Simulation summary

According to r2SCAN, RbKLiAlF6 [R-3m] has a m*_DOS (electrons) of 0.54 m₀, a 300 K effective density of conduction-band states N_C of 9.9e+18 cm^-3, an E_CB2 − E_CB1 of 1.77 eV, an effective mass of holes of 10 m₀, a density-of-states mass m_d* for holes of 7.2 m₀ and a valence-band effective DOS at 300 K of 4.9e+20 cm^-3.